Computed values

With r2SCAN+rVV10 with HSE06 band edges, we obtain for Cmc21 ZrGeTe4(010) on F-43m InSb(110) a valence offset (film less substrate) of 0.09 eV and a conduction offset (film less substrate) of 0.64 eV.
Calculations on Pm-3m CoGa(110) on Pbcm CaNb2O4(100) with r2SCAN+rVV10 (remark: this method failed a lab check: work of separation) yield a work of separation of 1.81 J/m².
With DFT-r2SCAN, we obtain for Hf3V on amorphous ZrO2 (remark: a learned potential made the glass) a work function of the parted electrode of 3.591 eV and a unrelaxed work of separation of 4.675 J/m².
Calculations on tetragonal Ba3SiO5(112) on top of cubic LiI(110) with r2SCAN+rVV10 with HSE06 band edges yield a valence offset (film less substrate) of 0.48 eV and a conduction offset (film less substrate) of 0.46 eV.